DFT results

1. the aqueous conversion of [Pb(C2H3O2)(OH)(H2O)] (roughly seesaw, singlet, ligand bound by 2 carboxyl O) to [Pb(C2H3O2)(OH)(H2O)2] (square pyramidal, singlet, ligand bound by 2 carboxyl O), balanced by liquid water; ligand, in any protonation state: acetate: r2SCAN-D4/SMD//B3LYP-D4 with no outer waters (remark: not checked against measurements) standard Gibbs energy change at 25 °C 6.6 kJ/mol
2. amorphous phase of GeSe2, reaction Ge-Se + H2S → Ge-SH + H-Se of one molecule with one Ge-Se bond, at one 2.39 Å bond picked as typical, with the attacked Ge bonded to 4 Se, and the leaving Se to 1 Se and 1 Ge at an angle of 102° to the bond: PBE0-D3(BJ) on r2SCAN+rVV10 geometries (remark: barely checked against measurements; a learned potential made the glass; probably about 0.2 eV too low, to judge by coupled cluster on molecules; the highest of 3 saddles; includes a lasting rearrangement of the glass) transition-state energy (relative to the free gas and the empty glass) 1.36 eV
3. Ge4 S1 Se3 (P-1), interstitial K, atomically ordered alloy: DD-RSH-CAM (remark: this charge state isn't settled) distance from the K atom to its nearest neighbour, S (charge +1) 2.68 Å
4. ZB GaAs, complex formed by an As-on-Ga antisite defect and interstitial H, total magnetization (μB): 1 for q = 0, 0 for q = -1: DD-r2SCAN (remark: one charge is never the lowest (negative U); such values missed their lab check) relaxation energy (charge 0, from the geometry of charge -1) 0.10 eV, Huang Rhys factor (charge 0, from the geometry of charge -1) 4.8, effective phonon energy (charge 0, along the 0/-1 configuration coordinate) 20 meV, relaxation energy (charge -1, from the geometry of charge 0) 0.11 eV, Huang Rhys factor (charge -1, from the geometry of charge 0) 4.8, effective phonon energy (charge -1, along the 0/-1 configuration coordinate) 21 meV
5. wet chemical oxidation of the In-N bond in InN (cluster model In(OH)2(H2O)-NH2) by aqueous Br2, stepwise oxidative pathway, 1 M etchant, 3 added explicit waters: PBE0-D3(BJ)/SMD//B3LYP-D4 (remark: this method missed its lab check; includes the metal's uptake of water; the metal may hold too few waters) Gibbs energy of the reactant complex relative to the separated reactants (25 °C) 23.6 kJ/mol, Gibbs energy of the first intermediate relative to the separated reactants (with the bond whole and no new group other than water on the metal, 25 °C) -6.6 kJ/mol, Gibbs energy of the third transition state relative to the separated reactants (In-Br forms and In-O breaks, 25 °C) 3.6 kJ/mol
6. gaseous MoO, name: molybdenum monoxide: r2SCAN-D4//ωB97X-D3(BJ) (remark: a ground state's spin is unsure) adiabatic electron affinity 0.88 eV
7. Re_Zr substitutional defect in amorphous Ru50Zr50, averaged over sites: r²SCAN (remark: not checked against measurements; a learned potential made the glass; only 1 site gave a value; sites were chosen for an easy hop of the host's atom) binding energy to a neighbouring Zr vacancy (positive if they attract) -0.08 eV, barrier to hop into a neighbouring Zr vacancy 0.81 eV
8. transfer of one chlorine atom from Al(CH3)2Cl* to the surface, leaving Al(CH3)2*, on Al/Ir-terminated IrAl(110) at an initial coverage of 3.9 Al* per nm², slab cell with a surface area of 1.02 nm²: optB88-vdW//rev-vdW-DF2 (remark: the same calculation in rev-vdW-DF2 missed its lab check on clean surfaces' barriers) energy of the transition state relative to the gas-phase reactant -1.44 eV